First-principles data

When a Cl atom (in Cl4H2NSi2; bonded to Si; Cl-Si 2.09 Å) of the adsorbed product of the step N-Si(SiCl3)Cl2* + NH3 → N-Si(SiCl3)Cl(NH2)* + HCl (earlier: Si2Cl6 binds at N-H and loses Cl as HCl; SiCl3 = trichlorosilyl) on β-Si3N4(0001) with 6.0 NH2 and 6.0 NH per nm² (coverage 0.67 per nm²) is calculated with r2SCAN on r2SCAN+rVV10 geometries (remark: the product may have lower forms), the ground-state Bader charge of Cl is -0.77 e, the Cl Bader charge (core-hole state, incl. hole charge) is -0.01 e and the adsorbate's uptake of Bader electrons in response to core ionisation (overstates the charge transfer) is 0.14. When the etch step (*O)2SiF2 + CH3F(g) → (*O)SiF3 + *OCH3 (CH3F breaking the Si-O back bond) on α-quartz SiO₂(0001) at a coverage of 9.7 F nm⁻² (simulation cell of 1.44 nm²) is calculated with rev-vdW-DF2//r2SCAN+rVV10 (remark: not checked against measurements), the energy of adsorption before reaction (negative = favourable) is -0.18 eV, the energy of reaction (infinitely separated reactants to product) is 0.51 eV and the reaction energy from separated reactants to product at the most favorable site found is 0.42 eV.